compound & symmetry & system & method & remark & result \\
\hline
rutile TiO2 & P42/mnm & Ir on Ti's site, net spin 2 μB at charge +1 and 1 μB at charge 0 & DD-r2SCAN + one-dimensional multiphonon theory with HSE06 coupling & depends on the cell's size; the host also self-traps holes; depends on where the coupling is taken; such values missed their lab check badly, and real capture can be far faster & direct non-radiative multiphonon capture cross-section for holes at room temperature, defect initially in charge state 0 1.4e-17 cm² \\
amorphous In-Ga-Zn oxide (In:Ga:Zn = 1:3:2) & - & O atom (bonded to 1 In, 1 Ga and 2 Zn at 1.86 to 2.27 Å), defect-free, quenched sample 8 & LAK on r2SCAN geometries & such values missed their lab check; a learned potential made the glass & ¹⁷O quadrupolar coupling constant C_Q 2.20 MHz \\
amorphous In-Ga-O with In:Ga = 1:2 & - & O atom (bonded to 1 In and 2 Ga; 3.02 Å from the defect) at interstitial H (charge +1; as a hydroxyl; nearest metals Ga at 2.3 Å, Ga at 2.5 Å, Ga at 2.6 Å, In at 2.8 Å and In at 2.9 Å) & LAK on r2SCAN geometries & such values missed their lab check; a learned potential made the glass & ¹⁷O quadrupolar coupling constant C_Q 3.60 MHz \\
hydroxylated m-HfO2(-111) with 2.3 terminal and 2.3 bridging OH groups per nm² & - & band of the antisymmetric Si-C stretch of CH3 bonded to Si (mixed with the rock of CH3 bonded to Si; 2 modes per cell) at the reacting site after the step O-H* + SiMe3(NMe2) → O-SiMe3* + HNMe2, slab model with a cell area of 1.3 nm² & GGA-PBEsol & the product may have lower forms & mean internuclear distance r of the bonds taking part in the stretch 1.869 Å \\
CO2* → CO* + O* on the Al-terminated NiAl(100) surface & - & - & rev-vdW-DF2 & - & TS O···C distance (bond cleavage) 2.17 Å; ν‡ (magnitude of the imaginary frequency, fixed slab) 168 cm⁻¹; net QTAIM charge on the adsorbate in the transition state -2.52 e; ΔZPE‡ (forward) -0.07 eV \\
Co & P63/mmc & interstitial C, ferromagnetic, most stable site, C next to 6 Co, C taken from diamond & r2SCAN on rescaled RPBE geometries & the same calculation in RPBE missed its lab check on heats of solution; this functional tends to overestimate metals' moments & E_sol (no ZPE) 1.15 eV \\
4H-silicon carbide & - & Fe_Si defect, at the h site of Si, total magnetic moment 3 μ_B for q = +1 and 4 μ_B for q = 0 & HISS & the spin is unsure; such values missed their lab check & relaxation energy in charge state +1, from the equilibrium geometry of charge state 0 0.31 eV; electron–phonon coupling strength (Huang–Rhys factor) in charge state +1, from the geometry of charge state 0 4.6; effective phonon energy ħΩ in charge state +1, along the +1/0 configuration coordinate 57 meV; relaxation energy in charge state 0, from the equilibrium geometry of charge state +1 0.34 eV; electron–phonon coupling strength (Huang–Rhys factor) in charge state 0, from the geometry of charge state +1 4.8; effective phonon energy ħΩ in charge state 0, along the +1/0 configuration coordinate 62 meV \\
rutile germanium dioxide & P42/mnm, no. 136 & F_O-N_O complex, charge +1, spin 1/2, about C2v symmetry, nucleus: O with 3 Ge at 1.88 to 1.91 Å, 3.18 Å from the atom with the most spin, mean of 2 alike & HSE & - & principal component of A(¹⁷O) with the smallest absolute value -1.02 MHz; intermediate-magnitude principal value of the ¹⁷O hyperfine tensor 1.15 MHz; ¹⁷O A-tensor eigenvalue of largest magnitude 1.18 MHz; core correction A_1c to the ¹⁷O Fermi-contact hyperfine coupling 0.31 MHz \\
clean (-111) facet of m-ZrO2 & - & etch step *ZrCl + *O + HCl(g) → *ZrCl-Cl + *O-H, where Cl is shared with Zr (HCl splitting its H-Cl bond; once the site has reacted with 1 HCl), in-plane supercell area: 1.33 nm2 & r2SCAN+rVV10 & - & d_Zr-Cl (new bond, product) 2.85 Å \\
monolayer of NbOI2-structured NbOClBr with its Cl above and its Br below & - & paraelectric reference structure, lattice constants of the ferroelectric phase & HSE06 on r2SCAN+rVV10 geometries & not checked against measurements & total energy minus that of the polar form 70.94 meV per 8-atom cell \\
amorphous Ga-Zn oxide (Ga:Zn = 2:1) & - & O atom (bonded to 3 Ga; 2.45 Å from the defect) at an O vacancy holding one H (charge -1; as H on metal; the missing O was bonded to 3 Ga; nearest metals Ga at 1.5 Å, Ga at 1.7 Å, Ga at 2.1 Å, Zn at 3.6 Å and Ga at 3.6 Å) & r²SCAN & such values missed their lab check; a learned potential made the glass; metals trap two of the electrons & ¹⁷O quadrupolar coupling constant C_Q 5.24 MHz; η_Q 0.59 \\
P6₃mc phase of ZnO with 2.08% of its zinc atoms replaced by cerium (8.8×10²⁰ cm⁻³) & - & periodic array of neutral dopants, undoped r2SCAN lattice, site symmetry m, no SOC & TASK on r2SCAN geometries & not checked against measurements; another form is close in energy, and other methods may prefer it; the relaxation didn't fully converge & mean energy of the lowest majority-spin Ce f level in the conduction band (above the valence band edge) 2.93 eV; bottom of the lowest majority-spin Ce f level in the conduction band (above the valence band edge) 2.92 eV; top of the lowest majority-spin Ce f level in the conduction band (above the valence band edge) 2.93 eV; filling of the lowest majority-spin Ce f level in the conduction band 95 %; share on Ce of the lowest majority-spin Ce f level in the conduction band 97 % \\